Simulation summary

crystal & method & distance between the newly bonded B and I atoms in the first product [angstrom] & Mayer bond order (MBO) of the newly formed B–I bond in the first product & partial atomic charge (Hirshfeld) on B in product 1 [e] & distance between the newly bonded Al and Br atoms in the second product [angstrom] & Mayer bond order of the second product's new aluminum–bromine bond & Hirshfeld atomic charge of Al in the second reaction product [e] \\
\hline
gas-phase ligand-exchange reaction BBr3 + AlI3 → BBr2I + AlBrI2 & ωB97X-D3(BJ) & 2.10 & 1.35 & 0.06 & 2.23 & 1.26 & 0.38 \\